## PbSnTe$_2$ in R3m, neutral tin-on-lead antisite (Sn$_{Pb}$), 28-atom supercell, elemental reference states
PET-OMat-S (machine-learned potential) results
defect formation enthalpy ΔH$_f$: 0.24 eV

## Ni$_4$Cu$_3$Al in Pmm2, neutral nickel-on-aluminum antisite (Ni$_{Al}$), 32-atom supercell, elemental reference states
DFT (r2SCAN) results
defect formation enthalpy ΔH$_f$: 0.88 eV

## WRu$_3$Ge$_4$ in R3, neutral ruthenium-on-tungsten antisite (Ru$_{W}$), 32-atom supercell, elemental reference states
DFT (r2SCAN) results
defect formation enthalpy ΔH$_f$: -1.05 eV

## SrCuGe in P63/mmc, neutral Ge-on-Cu antisite, 24-atom cell, from the pure elements
r2SCAN+SOC results
defect formation enthalpy ΔH$_f$: -1.17 eV

## Rb$_2$OsF$_2$Cl$_4$ in C2/m, neutral osmium-on-rubidium antisite (Os$_{Rb}$), 36-atom supercell, elemental reference states
SevenNet-0 (machine-learned potential) results
defect formation enthalpy ΔH$_f$: 5.76 eV

## Mg$_3$Ni$_2$Ga in Fd$\bar{3}$m, neutral carbon at an interstitial site (C$_{i}$), 24-atom supercell, elemental reference states
SCAN results
remark: doubtful: it includes the strain energy of another functional's geometry
defect formation enthalpy ΔH$_f$: 2.20 eV

## Sn$_4$S$_5$Te$_3$ in Pm, neutral sulfur-on-tellurium antisite (S$_{Te}$) (site 2 of 3), 24-atom supercell, elemental reference states
HSE06+D3(BJ) results
remark: doubtful: it includes the strain energy of another functional's geometry
defect formation enthalpy ΔH$_f$: -0.67 eV

## IrCo$_7$ in Fm$\bar{3}$m, neutral cobalt-site vacancy (V$_{Co}$) (next to 12 Co), 32-atom supercell, Ir-rich conditions
hybrid DFT (HSE06) results
remark: doubtful: it includes the strain energy of another functional's geometry
defect formation enthalpy ΔH$_f$: 1.28 eV

## Ti$_3$Ni$_4$As$_4$ in I$\bar{4}$2m, neutral nickel-on-titanium antisite (Ni$_{Ti}$) (site 2 of 2), 33-atom supercell, elemental reference states
r2SCAN+rVV10 results
remark: doubtful: it includes the strain energy of another functional's geometry
defect formation enthalpy ΔH$_f$: 3.49 eV

## MgIr$_4$Zn$_2$Ga in P4/mmm, neutral zinc-site vacancy (V$_{Zn}$) (site 1 of 2), 32-atom supercell, elemental reference states
r2SCAN+SOC results
remark: doubtful: it includes the strain energy of another functional's geometry
defect formation enthalpy ΔH$_f$: 2.73 eV

## Ti4ZnInN2 in P-6m2, neutral Ti interstitial, 32-atom cell, from the pure elements
DFT (r2SCAN) results
defect formation enthalpy ΔH$_f$: 0.82 eV

## Fr$_4$AuCl$_3$ in Cmmm, neutral chlorine-site vacancy (V$_{Cl}$) (site 2 of 2), 32-atom supercell, elemental reference states
r2SCAN+rVV10 results
remark: doubtful: it includes the strain energy of another functional's geometry
defect formation enthalpy ΔH$_f$: 4.56 eV

## Ba$_3$CaTe$_4$ in P2/c, neutral argon at an interstitial site (Ar$_{i}$), 32-atom supercell, elemental reference states
SevenNet-l3i5 (machine-learned potential) results
defect formation enthalpy ΔH$_f$: 0.56 eV

## BaSO4 in Pnma, neutral S vacancy, 48-atom cell, from the pure elements
r2SCAN+D3(BJ) results
defect formation enthalpy ΔH$_f$: 13.99 eV

## Zr$_6$TiC$_7$ in R$\bar{3}$m, neutral zirconium-site vacancy (V$_{Zr}$) (site 1 of 3), 42-atom supercell, elemental reference states
hybrid DFT (HSE06) results
remark: doubtful: it includes the strain energy of another functional's geometry
defect formation enthalpy ΔH$_f$: 10.56 eV

## Pd4Au3Al in I4/mmm, neutral Au vacancy (next to 4 Au and 8 Pd), 32-atom cell, from the pure elements
r2SCAN+SOC results
remark: doubtful: it includes the strain energy of another functional's geometry
defect formation enthalpy ΔH$_f$: 1.43 eV

## Sr$_2$PtNi$_3$Ge$_4$ in P$\bar{4}$m2, neutral germanium-site vacancy (V$_{Ge}$) (site 1 of 3), 30-atom supercell, elemental reference states
DFT (r2SCAN) results
defect formation enthalpy ΔH$_f$: 1.91 eV

## Ag4Cu3 in R-3m, neutral N interstitial, 28-atom cell, Cu-rich
DFT (PBEsol) results
defect formation enthalpy ΔH$_f$: 1.00 eV

## V$_4$AuSiC$_2$ in P$\bar{6}$m2, neutral carbon-on-silicon antisite (C$_{Si}$), 32-atom supercell, elemental reference states
MACE-MPA-0 (machine-learned potential) results
defect formation enthalpy ΔH$_f$: 2.46 eV

## CaRu2P2 in I4/mmm, neutral Ru vacancy, 25-atom cell, from the pure elements
PET-OMAD-S (machine-learned potential) results
defect formation enthalpy ΔH$_f$: 1.94 eV

## Zr$_2$V$_3$W in R$\bar{3}$m, neutral zirconium-site vacancy (v$_{Zr}$), 24-atom supercell, elemental reference states
hybrid DFT (HSE06) results
remark: doubtful: it includes the strain energy of another functional's geometry
defect formation enthalpy ΔH$_f$: 4.61 eV

## Ta$_2$Nb$_4$Si$_5$ in C2/c, neutral silicon-site vacancy (V$_{Si}$) (next to 5 Nb, 3 Si and 2 Ta), 44-atom supercell, elemental reference states
MACE-MPA-0 (machine-learned potential) results
defect formation enthalpy ΔH$_f$: 2.15 eV

## MnAlGe in Pnma, neutral aluminum-site vacancy (V$_{Al}$), 24-atom supercell, elemental reference states
DFT (PBEsol) results
remark: doubtful
defect formation enthalpy ΔH$_f$: 2.15 eV

## SrBiNO$_5$ in P1, neutral oxygen-site vacancy (V$_{O}$) (site 5 of 6), 32-atom supercell, elemental reference states
MS-B86bl results
remark: doubtful: it includes the strain energy of another functional's geometry
defect formation enthalpy ΔH$_f$: 3.61 eV